* Mg3Al2Se6 [No. 146], neutral aluminum-on-magnesium antisite defect (Al_Mg), 33-atom cell: DFT (LDA) (remark: doubtful: the moment doesn't fit the electron count, so bands are partly filled on this k-mesh) net spin magnetisation per cell 0.778 Bohr magnetons, largest local magnetic moment (spin contribution) 0.304 Bohr magnetons
* chalcopyrite MgSiAs2 [No. 122], manganese-for-silicon substitution (Mn_Si), 1 in 8: DFT-PBEsol net spin magnetisation per cell 3 Bohr magnetons, largest local magnetic moment (spin contribution) 2.863 Bohr magnetons
* ordered Sc0.8Al0.2N [No. 87], neutral nitrogen monovacancy (V_N) (next to 1 Al and 5 Sc), 30-atom cell: WC (remark: doubtful) net spin magnetisation per cell 0.010 Bohr magnetons, largest local magnetic moment (spin contribution) 0.001 Bohr magnetons
* wolframite-type InVO4 [No. 13], calcium-for-indium substitution (Ca_In), 1 in 4: DFT-PBEsol net spin magnetisation per cell 1 Bohr magnetons, largest local magnetic moment (spin contribution) 0.130 Bohr magnetons
* ScCuOS [No. 166], chlorine-for-oxygen substitution (Cl_O), 1 in 8: DFT (LDA) net spin magnetisation per cell 1 Bohr magnetons, largest local magnetic moment (spin contribution) 0.276 Bohr magnetons
* GaS [No. 166], nickel-for-gallium substitution (Ni_Ga), 1 in 14: r2SCAN+rVV10 net spin magnetisation per cell 1 Bohr magnetons, largest local magnetic moment (spin contribution) 0.809 Bohr magnetons
* wollastonite-type CaGeO3, gold-for-germanium substitution (Au_Ge) (site 2 of 3), 1 in 6: vdW-DF-C09 net spin magnetisation per cell 1 Bohr magnetons, largest local magnetic moment (spin contribution) 0.431 Bohr magnetons
* ZrVF6 [I4/mmm], neutral Zr-on-V antisite, 32-atom cell: DFT-PBEsol net spin magnetisation per cell 1.001 Bohr magnetons, largest local magnetic moment (spin contribution) 2.516 Bohr magnetons
* GeI2 [P63mc], Ga substituting for Ge, 1 in 8: r2SCAN+rVV10 (remark: doubtful: the moment doesn't fit the electron count, so bands are partly filled on this k-mesh) net spin magnetisation per cell 0.778 Bohr magnetons, largest local magnetic moment (spin contribution) 0.254 Bohr magnetons
* NaCaLuH6 [P-6], neutral H vacancy (10-fold site), 27-atom cell: r2SCAN+rVV10 net spin magnetisation per cell 1 Bohr magnetons, largest local magnetic moment (spin contribution) 0.059 Bohr magnetons
* NbGaF6 [No. 149], tungsten-for-niobium substitution (W_Nb), 1 in 6: DFT-r2SCAN net spin magnetisation per cell 0.998 Bohr magnetons, largest local magnetic moment (spin contribution) 0.815 Bohr magnetons
* Cd5HgSe6 [No. 146], bismuth-for-selenium substitution (Bi_Se) (site 3 of 4), 1 in 12: DFT-r2SCAN net spin magnetisation per cell 1 Bohr magnetons, largest local magnetic moment (spin contribution) 0.298 Bohr magnetons